With r2SCAN, we obtain for delta-Cr a net magnetic moment of 0.00 μB/atom.